| formula | symmetry | system | theory | remark | result |
|---|---|---|---|---|---|
| gas-phase oxygen transfer Rh(hfac)(CO)2 + N2O → RhO(hfac)(CO)2 + N2 | - | hfac: hexafluoroacetylacetonate | ωB97M-V on a saddle from the learned potential OrbMol-v2 | not checked against measurements; DFT didn't confirm this saddle; a far lower saddle may exist | E_el(TS) − ΣE_el(isolated reactants) for the singlet path 199.2 kJ mol⁻¹ |
| gas-phase dissociation InCl2(hfac)⁻ → InCl2 + hfac⁻ | - | hfac: hexafluoroacetylacetonato | ωB97M-V//ωB97X-D3(BJ) | not checked against measurements | 0 K dissociation energy 2.39 eV |
| rhombohedral perovskite LAO | - | N(O)–V(Al) center, lowest formation energy configuration for each q | HSE06 hybrid DFT | rough, as the host's stress is far from linear; not checked against measurements | relaxation volume for q = +1, E_F at the VBM 6.1 Å³; defect relaxation volume in charge state +1 at E_F = E_CBM 4.6 Å³ |
| hydrogen transfer from adsorbed H2O to the Si-terminated HfSi(210) surface (b < c < a setting) to form adsorbed OH | - | - | harmonic transition-state theory on optB88-vdW//rev-vdW-DF2 | the same calculation in rev-vdW-DF2 missed its lab check on barriers | log10 of the forward rate constant in s⁻¹ at 200 °C 8.2; log10 of the forward rate constant in s⁻¹ at 300 °C 8.9; log10 of the forward rate constant in s⁻¹ at 400 °C 9.5; log10 k_b (s⁻¹ per site, unit coverages) at 300 °C 2.4; log10 γ at 300 °C, γ = reaction probability per gas-surface collision 0.0 |
| AuAl2 (purple plague) | Fm-3m | vacancy-assisted Li migration, substitutional on the Al site, paired with an Al vacancy, chemical potentials limited by the elemental phases or spontaneous vacancy formation, competing compounds neglected | r2SCAN meta-GGA | this method missed its lab check; diffusion in real samples may be far faster | activation energy of diffusion with equilibrium vacancies, Au-rich 2.21 eV; activation energy of diffusion with equilibrium vacancies, Al-rich 2.94 eV |
| cubic aluminum antimonide | - | Cu(Al), Δμ_i = 0 for all elements, relative to the elemental phases | HSE06 hybrid DFT | not checked against measurements | E_form (E_F at midgap) 1.26 eV; thermodynamically stable charge state at E_F = E_VBM + E_g/2 -2 e; E_form at the VBM (q = -1) 2.37 eV; E_form at the VBM (q = -2) 3.01 eV |
| cubic gallium phosphide | - | Pd(Ga), lowest formation energy configuration for each q | DD-r²SCAN | not checked against measurements | relaxation volume for q = -2, E_F at the VBM -0.3 Å³; defect relaxation volume in charge state -2 at E_F = E_CBM 5.4 Å³; linear strain dependence of the formation energy under in-plane biaxial tension on (001), defect charge -2, Fermi level pinned at the valence band edge 2 meV/%; lowest slope of formation energy vs. tensile strain among defect orientations, uniaxial stress along [110], charge -2, Fermi level at the valence band maximum -24 meV/%; strain coefficient of the formation energy (tension positive) for uniaxial loading along [110] with free lateral relaxation, most positive over orientations, charge -2, Fermi level at E_V 26 meV/% |
| amorphous InGaZnO4 | - | hydroxyl's O at interstitial H (charge -1; with two electrons trapped on metals) | HSE06 ΔSCF on r²SCAN geometries | a learned potential made the glass; some sites may ionize in a larger cell; some sites aren't minima in HSE06; most sites include a lasting rearrangement of the glass; most sites are probably less stable than at charge +1 | intersite spread in the chemical shift of the O 1s photoelectron binding energy (1σ, 64 sites) 0.48 eV |
| solid Lu(C9H19N2)(C5Me5)2 (C9H19N2 has SMILES CCC(=NC(C)C)[N-]C(C)C) | - | molecular crystal, space group P21/c, Z = 4 in the primitive cell, hypothetical structure based on the Y analogue | rev-vdW-DF2 | - | density 1.462 g/cm³; lattice parameter (unique axis) 25.652 Å |
| 6-layer AbACaCAbABcBAbABcB WSe2 | - | stacking listed bottom to top, anions in uppercase | optB86b-vdW | not checked against measurements | site-averaged electrostatic potential difference φ_2 − φ_1 (layers indexed bottom to top) 57.3 mV; site-averaged electrostatic potential difference φ_3 − φ_2 (layers indexed bottom to top) -49.4 mV; site-averaged electrostatic potential difference φ_4 − φ_3 (layers indexed bottom to top) -48.8 mV; site-averaged electrostatic potential difference φ_5 − φ_4 (layers indexed bottom to top) 47.6 mV; site-averaged electrostatic potential difference φ_6 − φ_5 (layers indexed bottom to top) -57.3 mV |
| monoclinic zirconium dioxide | - | Ir(Zr), total spin moment of 0 μB in the -1 charge state and 1 μB in the -2 charge state | r2SCAN meta-GGA | a lower electronic state was found; one charge is never the lowest (negative U); one vibration describes it poorly; the carrier changes its orbital on the way; the host also self-traps holes; from an extrapolated curve; such barriers missed their lab check, and real ones can be far lower | Marcus barrier for valence-band hole capture by the -2 charge state 0.19 eV |
| otherwise uncovered (110) surface of GaAs | - | reaction C2H5* + H* → C2H6(g) (recombinative desorption) at two top atoms that face each other across a trough (Ga-C2H5 and As-H), in-plane supercell area 1.35 nm² | r²SCAN+rVV10 | - | TS distance between the C and H atoms that become bonded 1.53 Å; TS bond length of the Ga–C bond that is cleaved 2.17 Å; TS bond length of the As–H bond that is cleaved 1.79 Å; minimum possible magnitude of the imaginary frequency at the saddle point 1189 1/cm |
| clean Cu2O(111) surface | - | etch step CH2F2(g) → CH2F (on 1 Cu) + F (on 1 Cu), with the surface's Cu-Cu and Cu-Cu formed (CH2F2 breaking its C-F bond), A_cell = 1.24 nm² | HSE06-D3(BJ)//r²SCAN+rVV10 | the saddle covers only a later part of the step; the surface is metastable, as it has a lower form | calculated E_gap (thin slab, incl. surface states, TS) 1.77 eV |
| 2H-aluminum nitride | - | Be(Al)–Y(Al) center, charge 0, spin 1/2, about C1 symmetry, nucleus: Y with 5 N at 2.13 to 2.87 Å, part of the defect, 2.19 Å from the atom with the most spin | HSE06 hybrid DFT | the isotropic part lacks core polarization | ⁸⁹Y isotropic hyperfine coupling constant -40.0 MHz; axial component b of the ⁸⁹Y hyperfine tensor (where A∥ = a + 2b) -12.1 MHz |
| W vacancy near the interface of amorphous HfO2 on monolayer WSe2 | - | in monolayer WSe2, 3.2 Å from interface 2, coordinated by 6 Se | HSE06+D3(BJ) | one site in one model; the carrier is trapped on other atoms nearby; this method missed its lab check | isotropic W-183 hyperfine coupling constant of the atom with the largest spin density, charge state -1 -23.1 MHz |
| bare Ru(0001) | - | band of the bend of CH bonded to two C and Ru (mixed with the bend of CH bonded to two C; the 2nd highest in wavenumber of 6 such; one mode per cell) at the reacting site before the step C5H5* + H* → CpH (earlier: CpH dissociates at a bond to H), 1.0 nm² cell | r²SCAN+rVV10 | - | relative contribution of the named vibration to the band 70 % |
| initially bare ZrN(100), after adsorbing 1.2 S per nm² | - | removal of one surface atom as Zr(g), 0.84 nm² cell | RPBE//r²SCAN+rVV10 | not checked against measurements; an upper bound | ΔE_rem (minimum over sites found, any ligands supplied by the surface) 8.38 eV |
| wurtzite Zn0.67Mg0.33O with tin substituted on 4.17% of cation sites and a compensating cation-vacancy concentration of 4.17% of cation sites | - | zero stress, one Zn28Mg16Sn2O48 SQS supercell, coherent switching path through the planar layered-hexagonal structure | GGA-PBEsol | the same calculation in r2SCAN+rVV10 missed its lab check; real films switch at far lower fields | theoretical intrinsic coercivity from the steepest slope of the polarization-reversal path, forward 5.2 MV/cm; theoretical intrinsic coercivity from the steepest slope of the polarization-reversal path, backward 6.8 MV/cm |
| reaction of surface-bound Mo(NH2)Br3 with one hydrogen adatom that leaves Mo(NH2)Br2 and HBr adsorbed on the Mo/N-terminated (001) face of beta-phase Mo2N | - | - | RPBE//rev-vdW-DF2 | this method puts whole depositions too far uphill | reaction energy with each species adsorbed separately 2.20 eV |
| amorphous indium gallium zinc oxide with an atomic ratio of In:Ga:Zn = 4:1:1 | - | Ga atom (bonded to 5 O; to 4 O without the defect; 2.29 Å from the defect) at interstitial H (charge +1; as a hydroxyl; nearest metals Ga at 2.3 Å, Ga at 2.6 Å, In at 2.7 Å, Zn at 3.2 Å and In at 3.2 Å) | r2SCAN meta-GGA | such values missed their lab check; a learned potential made the glass | ⁷¹Ga quadrupole coupling constant (C_Q) 17.5 MHz; electric field gradient asymmetry parameter 0.47 |
| SiC (polytype 3C, space group F-43m, dopant Mg, C-site dopant occupancy 6.25%, concentration 3.0×10²¹ cm⁻³) | - | regular array of uncharged dopant atoms, r2SCAN-optimized cell of the undoped host, site point group 3m, spin-orbit effects omitted | TASK on r²SCAN geometries | not checked against measurements; another form is close in energy, and other methods may prefer it | calculated average position of the impurity-derived gap band with respect to the valence band top 1.61 eV; calculated minimum energy E_min of the impurity-derived gap states (vs. VBM) 1.31 eV; calculated upper edge of the dopant-induced band in the gap with respect to the valence-band maximum 1.96 eV; filling factor of the impurity band within the energy gap 100 %; Mg contribution to the impurity band in the band gap 3 %; proportion of the impurity-induced gap states on the magnesium atom's nearest neighbours 41 % |
| germanium (100)-(2×1) surface passivated with one OH and one H per dimer, OH groups in a line on one side of the dimer row | - | reaction O-H* + Si2Cl6 → O-Si(SiCl3)Cl2* + HCl (first ligand exchange; SiCl3 = trichlorosilyl), in-plane supercell area 1.28 nm² | transition-state theory on HSE06-D3(BJ)//r²SCAN+rVV10 | r2SCAN+rVV10 missed its lab check on barriers; a barrierless path may exist; a lower path may exist | log10 of the rate in s⁻¹ per unoccupied site for gas-phase reactant at 1 Torr crossing the barrier at 200 °C 4.4; log10 of the rate in s⁻¹ per unoccupied site for gas-phase reactant at 1 Torr crossing the barrier at 300 °C 3.5; log10 of the rate in s⁻¹ per unoccupied site for gas-phase reactant at 1 Torr crossing the barrier at 400 °C 3.0; log10 k_ads→TS (k in s⁻¹) at 100 °C 7.7; log10 k_ads→TS (k in s⁻¹) at 200 °C 8.7; log10 k_ads→TS (k in s⁻¹) at 300 °C 9.3 |
| SnSSe on PtSe2 with the Se plane at the interface (Se-Sn-S upward), AbC BcA stacking | - | stacking sequence read from the bottom up, capital letters denote anions, lattice-matched by strain | rev-vdW-DF2 | not checked against measurements | valence band maximum with respect to the top-surface vacuum level -6.030 eV; CBM energy referenced to the top-surface vacuum level -5.612 eV |
| gas-phase electron-impact dissociative ionization TeH(NiPr2) + e⁻ → NiPr2⁺ (rearranged) + TeH + 2e⁻ | - | - | PBE0-D3(BJ)//ωB97X-D3(BJ) | not checked against measurements | E_th (thermochemical, 0 K) 6.21 eV |